First-principles data

Calculations on CrO₈P₂ (C2/c, #15) with r2SCAN (remark: without LO-TO splitting) yield a maximum zone-center phonon frequency (no LO-TO splitting) of 1115 cm⁻¹.
Calculations on MoAl3 (C2/m) with r2SCAN yield an average phonon frequency of the Mo atoms of 204 cm⁻¹ and an average phonon frequency of the Al atoms of 293 cm⁻¹.
Calculations on holes in VRuAs (F-43m) with HSE06 + spin-orbit coupling yield a S at carrier concentration 1e+18 cm⁻³ and T = 300 K of 623 uV/K, a S at carrier concentration 1e+19 cm⁻³ and T = 300 K of 426 uV/K, a S at carrier concentration 1e+20 cm⁻³ and T = 300 K of 234 uV/K and a S at carrier concentration 1e+21 cm⁻³ and T = 300 K of 75 uV/K.
With HSE06 + spin-orbit coupling, we obtain for holes in CaPbO3 (Pnma) a S at carrier concentration 1e+18 cm⁻³ and T = 900 K of 783 uV/K, a S at carrier concentration 1e+19 cm⁻³ and T = 900 K of 584 uV/K, a S at carrier concentration 1e+20 cm⁻³ and T = 900 K of 387 uV/K and a S at carrier concentration 1e+21 cm⁻³ and T = 900 K of 196 uV/K.
With r2SCAN + spin-orbit coupling, we obtain for BiAsSe3 (P21/m) (remark: The undoped crystal's own electrons and holes change the coefficient by 10 μV/K or more up to 10¹⁸ per cm³ at 300 K, up to 10¹⁹ at 600 K and up to 10²⁰ at 900 K, and the second set's often at heavier doping and lower temperature too. Those values hang on the gap, and on giving electrons and holes the same relaxation time. r2SCAN usually makes a gap too narrow. HSE06 gives these bands a gap of 0.30 eV) a conductivity-to-relaxation-time ratio (undoped, most conductive direction, 300 K) of 0.11 ×10¹⁸ per Ω m s, a conductivity-to-relaxation-time ratio (undoped, most conductive direction, 600 K) of 1.3 ×10¹⁸ per Ω m s, a conductivity-to-relaxation-time ratio (undoped, most conductive direction, 900 K) of 4.0 ×10¹⁸ per Ω m s, an undoped electrical conductivity over relaxation time along the second principal axis at room temperature of 0.074 ×10¹⁸ per Ω m s, an undoped electrical conductivity over relaxation time along the second principal axis at 600 K of 0.94 ×10¹⁸ per Ω m s and an undoped electrical conductivity over relaxation time along the second principal axis at 900 K of 2.7 ×10¹⁸ per Ω m s.
Calculations on n-type conduction in Cd₄S₃Se (Pmn2₁, #31) with HSE06 + spin-orbit coupling yield a S at carrier concentration 1e+18 cm⁻³ and T = 300 K of -260 uV/K, a S at carrier concentration 1e+19 cm⁻³ and T = 300 K of -98 uV/K and a S at carrier concentration 1e+20 cm⁻³ and T = 300 K of -26 uV/K.
Calculations on positive charge carriers (holes) in PrPt₂ (Fd3̄m, #227) with r2SCAN + spin-orbit coupling (remark: The undoped crystal's own electrons and holes change the coefficient by 10 μV/K or more up to 10²¹ per cm³ at 300 K, up to 10²¹ at 600 K and up to 10²¹ at 900 K, and the second set's often at heavier doping and lower temperature too. Those values hang on the overlap, and on giving electrons and holes the same relaxation time) yield a S at carrier concentration 1e+18 cm⁻³ and T = 900 K of 37 uV/K, a S at carrier concentration 1e+19 cm⁻³ and T = 900 K of 37 uV/K, a S at carrier concentration 1e+20 cm⁻³ and T = 900 K of 38 uV/K and a S at carrier concentration 1e+21 cm⁻³ and T = 900 K of 38 uV/K.
Calculations on n-type conduction in AuGa₅Te₈ (C2, #5) with r2SCAN + spin-orbit coupling (remark: The undoped crystal's own electrons and holes change the coefficient by 10 μV/K or more up to 10¹⁸ per cm³ at 300 K, up to 10¹⁹ at 600 K and up to 10¹⁹ at 900 K, and the second set's often at heavier doping and lower temperature too. Those values hang on the gap, and on giving electrons and holes the same relaxation time. r2SCAN usually makes a gap too narrow. HSE06 gives these bands a gap of 0.44 eV) yield a S at carrier concentration 1e+18 cm⁻³ and T = 600 K of -115 uV/K, a S at carrier concentration 1e+19 cm⁻³ and T = 600 K of -189 uV/K and a S at carrier concentration 1e+20 cm⁻³ and T = 600 K of -106 uV/K.
Calculations on the Ni 2p core level of D022 Ni₃Ta (I4/mmm, #139) (reference: NiAl, in space group 221) with r2SCAN yield a binding energy relative to the Fermi level of 852.71 eV, a ΔBE of -0.09 eV, an initial-state core-level shift of 0.08 eV and a screening contribution to the core-level shift of -0.18 eV.
Calculations on n-type conduction in NaSCN·2H₂O (C2/c, #15) with r2SCAN + spin-orbit coupling yield a S at carrier concentration 1e+18 cm⁻³ and T = 300 K of -450 uV/K, a S at carrier concentration 1e+19 cm⁻³ and T = 300 K of -257 uV/K, a S at carrier concentration 1e+20 cm⁻³ and T = 300 K of -112 uV/K and a S at carrier concentration 1e+21 cm⁻³ and T = 300 K of -73 uV/K.
Calculations on Ni3CoF8 (C222) (at 300 K) with r2SCAN+U yield a lattice thermal conductivity along the a axis within a single 100 nm grain of 4.6 W/(m K), a lattice thermal conductivity along the b axis within a single 100 nm grain of 4.8 W/(m K) and a κ_L along c in a single 100 nm grain of 4.1 W/(m K).
Calculations on wurtz-stannite AgCd₂GaS₄ with r2SCAN yield a heat capacity per unit mass at room temperature of 0.348 kJ/(kg K).